According to r²SCAN, the (10-10) wurtzite SiGe surface (space group P63mc) (16.9 Å layer with hydrogen surface passivation) has an E_vac − E_VBM of 4.44 eV.

At the revPBE level, the (110) rock-salt lead monotelluride surface (space group Fm-3m) (film 13.6 angstroms in thickness) shows an E_vac − E_VBM of 4.66 eV. Experiment gives PbTe (Fm-3m) an ionisation energy of 5 eV (sum of gap and electron affinity).

According to GGA-PBE, the (11-20) LiCuClBr surface (space group P3m1) (film 9.7 angstroms in thickness) has an E_vac − E_VBM of 5.14 eV.

At the PBE0@PBE level, the (0001) surface of corundum-type In2O3 (space group R-3c) (9.7 Å film) shows an E_vac − E_VBM of 8.10 eV. Measurements on In2O3 (Ia-3) find an ionisation energy of 8.15 eV.

According to HSE06@PBE, the (110) zinc-blende cadmium(II) selenide surface (space group F-43m) (film 8.7 angstroms in thickness) has an E_vac − E_VBM of 6.28 eV. As measured, CdSe (phase not stated) has an ionisation energy of 6.62 eV (single crystal, (110) face, 1x1 surface).

At the GGA-PBEsol level, the (110) zinc-blende aluminum monophosphide surface (film 15.5 angstroms in thickness) shows an E_vac − E_VBM of 5.72 eV.

According to PBE+D3(BJ), the (11-20) SnSiGe2 surface (space group R3m) (8.2 Å layer with hydrogen surface passivation) has an E_vac − E_VBM of 4.43 eV.

According to optB88-vdW, a freestanding sheet of GeBiSbTe4 (space group R3m) (2-layer) (remark: doubtful) has an E_vac − E_VBM of 4.96 eV.

According to revTPSS, the (010) surface of ScGaN2 (space group Pmmn) (9.0 Å film) has an E_vac − E_VBM of 4.12 eV.

According to r²SCAN, the (110) rutile magnesium difluoride surface (space group P42/mnm) (film 13.1 angstroms in thickness) has an E_vac − E_VBM of 9.39 eV.

According to TPSS, a freestanding sheet of Si3H (outermost H replaced by Cl) has an E_vac − E_VBM of 5.56 eV.

According to r²SCAN+D4, the (10-10) wurtzite aluminium arsenide surface (film 10.4 angstroms in thickness) has an E_vac − E_VBM of 5.63 eV. When AlAs (F-43m) is measured, the ionisation energy is 6 eV.

According to DFT-LDA, the (11-20) CdHgSeTe surface (space group P3m1) (film 6.7 angstroms in thickness) has an E_vac − E_VBM of 5.70 eV.

At the DFT-LDA level, the (001) KNaTe surface (space group Pnma) (film 4.6 angstroms in thickness) shows an E_vac − E_VBM of 3.46 eV.

According to DFT-LDA, the (11-20) AlGaAs2 surface (space group P3m1) (film 16.0 angstroms in thickness) has an E_vac − E_VBM of 5.30 eV.

According to GGA-PBEsol, the (100) monoclinic AlGaO3 surface (film 11.8 angstroms in thickness) has an E_vac − E_VBM of 6.88 eV.

According to revTPSS, a phosphorus atom occupying a sulfur lattice site in a sheet of WSSe (1 of 12 replaced) (remark: doubtful) has an E_vac − E_VBM of 5.70 eV.

According to vdW-DF-C09, a freestanding sheet of SmSI-type hafnium chloronitride (2-layer) has an E_vac − E_VBM of 6.67 eV.

At the GGA-PBE level, a freestanding sheet of WMoTe4 (space group C2/m) (2-layer) shows an E_vac − E_VBM of 4.73 eV.

According to PBE+D3(BJ), a freestanding sheet of platinum disulphide (PtS2) (space group P-3m1) (3-layer) has an E_vac − E_VBM of 5.40 eV.

At the GGA-PBEsol level, the (001) GeSiO4 surface (space group P21) (film 14.0 angstroms in thickness) shows an E_vac − E_VBM of 8.06 eV.

According to PBE+D3(BJ), a sheet of BiSbSeTe2 (space group P21/m) (2 layers) has an E_vac − E_VBM of 4.91 eV.

At the PBE+D3(BJ) level, a sheet of MoSTe (space group P-3m1) (4 layers) shows an E_vac − E_VBM of 5.10 eV.

According to PBE+D3(BJ), a sheet of ZnPS3 (space group C2/m) (1 layer) has an E_vac − E_VBM of 6.02 eV.